Simulation summary

LAK run on Ti3AlN in Pm-3m, r2SCAN structure (remark: the lattice has imaginary phonons at 295 K in one or more functionals) finished: ⟨v_F⟩ = 2.09 ×10⁵ m/s
LAK run on Y3Pd2Si3 in Cmcm, r2SCAN structure, axes a < b < c finished: ⟨v_F⟩ = 4.51 ×10⁵ m/s
GGA-PBEsol run on K2SrIn7 in Cmcm, No. 63, structure optimized with r2SCAN, axes chosen so that c > b > a finished: ⟨v_F⟩ = 5.42 ×10⁵ m/s
HSE06 hybrid DFT run on Ba3Pb5 in Cmcm, No. 63, DFT-r2SCAN optimised structure, b_0 < a_0 < c_0 finished: ⟨v_F⟩ = 4.25 ×10⁵ m/s
HSE06 hybrid DFT run on Cs2AgAuCl6 in Fm-3m, No. 225, relaxed using the r2SCAN functional (remark: without dispersion, so weakly bound layers or chains may lie too far apart) finished: ⟨v_F⟩ = 6.86 ×10⁵ m/s
r2SCAN with spin–orbit coupling run on BaHg2Tl2 in P4_2/mnm, No. 136, relaxed using the r2SCAN functional finished: ⟨v_F⟩ = 3.88 ×10⁵ m/s
r2SCAN meta-GGA run on BaRh3Pb6 in Cmcm, No. 63, at the r2SCAN equilibrium geometry, lattice constants ordered c < a < b finished: ⟨v_F⟩ = 5.17 ×10⁵ m/s
HSE06 hybrid DFT run on Zr2Cu in C2/m, No. 12, structure optimized with r2SCAN, axes chosen so that a > c > b finished: ⟨v_F⟩ = 3.35 ×10⁵ m/s